formula, space group, case, method, remark, result
CdHgTe6Zn4, "P3m1, no. 156", "neutral antisite Zn on the Te sublattice (site 5 of 6), 36-atom cell, chemical potentials of the pure elements", PW91, doubtful: it includes the strain energy of another functional's geometry, formation enthalpy 2.21 eV
Na3As-type Rb3As, P63/mmc, "(0001) surface, 10.9 Å film", PBE, -, E_surf 0.17 J/m2